HSE06+SOC run on Ag3VSe3S [R3m] (remark: The electrons are so heavy that they may hop rather than move in bands, which the calculation assumes) finished: Seebeck coefficient S of the undoped material at 900 K = 769 uV/K
r2SCAN+SOC run on Bi2Ge2Te5 [R3m] (remark: The undoped crystal's own electrons and holes change the coefficient by 10 μV/K or more up to 10¹⁹ per cm³ at 300 K, up to 10²⁰ at 600 K and up to 10²⁰ at 900 K, and the second set's often at heavier doping and lower temperature too. Those values, of which some even have their sign reversed, hang on the overlap, and on giving electrons and holes the same relaxation time. r2SCAN can close a real gap. HSE06 gives these bands no gap) finished: Seebeck coefficient along c at zero doping and T = 300 K = 3 uV/K, Seebeck coefficient along c at zero doping and T = 600 K = -36 uV/K, Seebeck coefficient along c at zero doping and T = 900 K = -13 uV/K
r2SCAN+SOC run on CaBi2Se4 [R-3m] (remark: The undoped crystal's own electrons and holes change the coefficient by 10 μV/K or more up to 10¹⁸ per cm³ at 600 K and up to 10¹⁹ at 900 K, and the second set's often at heavier doping and lower temperature too. Those values, of which some even have their sign reversed, hang on the gap, and on giving electrons and holes the same relaxation time. r2SCAN usually makes a gap too narrow. HSE06 gives these bands a gap of 0.58 eV) finished: Seebeck coefficient along c at zero doping and T = 900 K = -59 uV/K
r2SCAN+SOC run on BaCa2Sb2 [P-3m1] (remark: The undoped crystal's own electrons and holes change the coefficient by 10 μV/K or more up to 10¹⁸ per cm³ at 900 K, and the second set's often at heavier doping and lower temperature too. Those values hang on the gap, and on giving electrons and holes the same relaxation time. r2SCAN usually makes a gap too narrow. HSE06 gives these bands a gap of 1.62 eV) finished: Seebeck coefficient S of the undoped material at 600 K = -679 uV/K
HSE06+SOC run on bismuth selenide (Bi2Se3) [C2/m] finished: intrinsic thermopower along the third most conductive direction at 300 K = -33 uV/K
r2SCAN+SOC run on La2AlN3 [C2/c] finished: intrinsic S(900 K) along the σ_max axis = -655 uV/K, thermoelectric power of the undoped crystal along its second-best conducting axis at 900 K = -833 uV/K, intrinsic thermopower along the third most conductive direction at 900 K = 96 uV/K
HSE06+SOC run on Cu2MoTe4 [I-42m] finished: Seebeck coefficient S of the undoped material at 600 K = 271 uV/K, Seebeck coefficient S of the undoped material at 900 K = 203 uV/K
HSE06+SOC run on Li4Ba3Sn8 [C2/m] finished: intrinsic thermopower along the third most conductive direction at 300 K = -9 uV/K, intrinsic thermopower along the third most conductive direction at 600 K = -2 uV/K
r2SCAN+SOC run on Li2La2Si3 [Cmcm] (remark: The undoped crystal's own electrons and holes change the coefficient by 10 μV/K or more up to 10²⁰ per cm³ at 300 K, up to 10²¹ at 600 K and up to 10²¹ at 900 K, and the second set's often at heavier doping and lower temperature too. Those values, of which some even have their sign reversed, hang on the overlap, and on giving electrons and holes the same relaxation time. r2SCAN can close a real gap) finished: Seebeck coefficient S of the undoped material at 300 K = -14 uV/K
r2SCAN+SOC run on HgCd3S4 [Pmn21] finished: intrinsic Seebeck coefficient along the a axis at 600 K = -733 uV/K, Sb (undoped, 600 K) = -730 uV/K, Seebeck coefficient along c at zero doping and T = 600 K = -783 uV/K
hybrid DFT (HSE06) run on RbNdTe2 [R-3m] finished: intrinsic Seebeck coefficient along the a axis at 900 K = -68 uV/K
HSE06+SOC run on hexagonal-diamond germanium finished: Seebeck coefficient S of the undoped material at 300 K = -197 uV/K, Seebeck coefficient S of the undoped material at 600 K = -194 uV/K, Seebeck coefficient S of the undoped material at 900 K = -193 uV/K